Computed values

| formula | symmetry | theory | remark | result |
|---|---|---|---|---|
| BaTiN2 | I-42d | SevenNet-0+D3(BJ) (machine-learned potential) | - | modulus of rigidity (Hill average) 26.88 GPa; aggregate Young's modulus Y (VRH) 73.51 GPa; C11 175.4 GPa; C12 70.04 GPa; C13 81.76 GPa; C33 84.32 GPa |
| HfSiC2 | Cm | PET-OMAD-S (machine-learned potential) | - | modulus of rigidity (Hill average) 48.64 GPa; aggregate Young's modulus Y (VRH) 130.7 GPa; Poisson's ratio (Voigt–Reuss–Hill average) 0.344; isotropic aggregate VP 5.207 km s⁻¹; S-wave velocity of the polycrystalline material 2.542 km s⁻¹; Debye temperature ΘD from the average sound velocity 364.2 K |
| YCoAl5 | P4/mmm | MACE-MPA-0 (machine-learned potential) | - | modulus of rigidity (Hill average) 77.95 GPa; aggregate Young's modulus Y (VRH) 187.6 GPa; C11 204.3 GPa; C12 49.31 GPa; C13 59.35 GPa; C33 203.2 GPa |
| MgZrAu2Si2 | P-6m2 | MACE-MPA-0 (machine-learned potential) | - | modulus of rigidity (Hill average) 50.50 GPa; aggregate Young's modulus Y (VRH) 131.1 GPa; C11 184.4 GPa; C12 92.51 GPa; C13 71.88 GPa; C33 145.8 GPa |
| ZrCu4Sn | F-43m | MACE-MPA-0 (machine-learned potential) | doubtful: the cell is unstable against strain in DFT | modulus of rigidity (Hill average) 15.24 GPa; aggregate Young's modulus Y (VRH) 43.49 GPa; C11 112.0 GPa; C12 92.96 GPa; C44 20.93 GPa; Poisson's ratio (Voigt–Reuss–Hill average) 0.427 |
| Au2HgGeTeSSe2 | P1 | r2SCAN | doubtful: it relaxed to a cell whose proportions differ from the given one's by over 8% | modulus of rigidity (Hill average) 9.08 GPa; aggregate Young's modulus Y (VRH) 23.92 GPa; Poisson's ratio (Voigt–Reuss–Hill average) 0.318; isotropic aggregate VP 2.122 km s⁻¹; S-wave velocity of the polycrystalline material 1.097 km s⁻¹ |
| Sc6RuP2 | P-62m | PET-OMat-S (machine-learned potential) | - | modulus of rigidity (Hill average) 33.18 GPa; aggregate Young's modulus Y (VRH) 88.33 GPa; C11 124.1 GPa; C12 83.11 GPa; C13 66.29 GPa; C33 111.0 GPa |
| ordered HgS0.25Te0.5Se0.25 | Cm | Stillinger-Weber (force field) | - | modulus of rigidity (Hill average) 15.33 GPa; aggregate Young's modulus Y (VRH) 41.61 GPa; maximum phonon frequency at Γ (simulation cell) 325.3 1/cm; formation energy referenced to the Cm phases of Hg4SSe3 and Hg4STe3 3.667 meV per atom; Poisson's ratio (Voigt–Reuss–Hill average) 0.357; isotropic aggregate VP 2.916 km s⁻¹ |
| Li3F2Cl | P-3m1 | PBEsol | - | modulus of rigidity (Hill average) 26.56 GPa; aggregate Young's modulus Y (VRH) 68.39 GPa; C11 100.0 GPa; C12 41.61 GPa; C13 25.35 GPa |
| MgNbNi2 | P4/mmm | HSEsol | - | modulus of rigidity (Hill average) 63.68 GPa; aggregate Young's modulus Y (VRH) 166.5 GPa; C11 211.0 GPa; C12 115.0 GPa; C13 108.2 GPa; C33 213.4 GPa |
| Li3SbSe2Te2 | Cmm2 | MACE-MPA-0 (machine-learned potential) | - | modulus of rigidity (Hill average) 3.73 GPa; aggregate Young's modulus Y (VRH) 9.58 GPa; Poisson's ratio (Voigt–Reuss–Hill average) 0.284; isotropic aggregate VP 1.969 km s⁻¹; S-wave velocity of the polycrystalline material 1.082 km s⁻¹; Debye temperature ΘD from the average sound velocity 108.6 K |
| BaTiTa2O8 | P-3m1 | PET-OMAD-S (machine-learned potential) | - | modulus of rigidity (Hill average) 26.22 GPa; aggregate Young's modulus Y (VRH) 69.77 GPa; C11 131.4 GPa; C12 78.54 GPa; C13 33.26 GPa; C33 91.84 GPa |
| magnesium metagermanate ilmenite | - | PBEsol | - | modulus of rigidity (Hill average) 99.76 GPa; aggregate Young's modulus Y (VRH) 252.1 GPa; C11 357.0 GPa; C12 138.1 GPa; C13 84.34 GPa; C33 291.7 GPa |
| CaCdSe2 | R-3m | PBEsol | - | modulus of rigidity (Hill average) 27.71 GPa; aggregate Young's modulus Y (VRH) 72.11 GPa; C11 99.98 GPa; C12 42.07 GPa; C13 42.35 GPa |
| LiCa2NS | P4/mmm | PET-MAD-S 1.6+D3(BJ) (machine-learned potential) | - | modulus of rigidity (Hill average) 55.20 GPa; aggregate Young's modulus Y (VRH) 131.2 GPa; C11 173.1 GPa; C12 37.94 GPa; C13 19.80 GPa; C33 137.1 GPa |
| CsIF6 | R-3 | PBEsol | - | modulus of rigidity (Hill average) 5.51 GPa; aggregate Young's modulus Y (VRH) 13.66 GPa; C11 19.18 GPa; C12 4.33 GPa; C13 2.83 GPa |
| ordered GaP0.25As0.5Sb0.25 | R3m | PBEsol | - | modulus of rigidity (Hill average) 38.32 GPa; aggregate Young's modulus Y (VRH) 96.27 GPa; C11 120.9 GPa; C12 42.54 GPa; C13 32.43 GPa; C33 135.5 GPa |
| Sr6Te4SSe | C2/m | PET-OMAD-S (machine-learned potential) | - | modulus of rigidity (Hill average) 23.46 GPa; aggregate Young's modulus Y (VRH) 58.33 GPa; maximum phonon frequency at Γ (simulation cell) 180.2 1/cm; formation energy referenced to the C2/m phases of Sr6S5Se and Sr6Te5Se 19.96 meV per atom; Poisson's ratio (Voigt–Reuss–Hill average) 0.243; isotropic aggregate VP 3.809 km s⁻¹ |
| Ti6In2N | P-3m1 | PET-OMat-S (machine-learned potential) | doubtful: the cell is unstable against strain in DFT | modulus of rigidity (Hill average) 57.82 GPa; aggregate Young's modulus Y (VRH) 148.6 GPa; C11 188.4 GPa; C12 75.85 GPa; C13 71.11 GPa; C33 228.1 GPa |
| Ba3OS2 | P-3m1 | MACE-MPA-0 (machine-learned potential) | - | modulus of rigidity (Hill average) 18.92 GPa; aggregate Young's modulus Y (VRH) 49.33 GPa; C11 63.46 GPa; C12 37.52 GPa; C13 26.55 GPa; C33 68.49 GPa |
| ScNbO4 | F-43m | vdW-DF3-opt1 | - | modulus of rigidity (Hill average) 11.55 GPa; aggregate Young's modulus Y (VRH) 32.99 GPa; C11 87.46 GPa; C12 71.79 GPa; C44 14.98 GPa |
| RbCs2OCl | P4/mbm | PBEsol | - | modulus of rigidity (Hill average) 6.36 GPa; aggregate Young's modulus Y (VRH) 17.09 GPa; C11 21.08 GPa; C12 15.08 GPa; C13 13.89 GPa; C33 39.96 GPa |
| Zr4Pt2CN | P-3m1 | PET-OMat-S (machine-learned potential) | - | modulus of rigidity (Hill average) 49.91 GPa; aggregate Young's modulus Y (VRH) 136.2 GPa; C11 215.2 GPa; C12 112.0 GPa; C13 159.4 GPa; C33 239.1 GPa |
| LiYTe2 | P-3m1 | MACE-MPA-0 (machine-learned potential) | - | modulus of rigidity (Hill average) 13.93 GPa; aggregate Young's modulus Y (VRH) 35.29 GPa; C11 62.09 GPa; C12 17.76 GPa; C13 6.59 GPa; C33 46.20 GPa |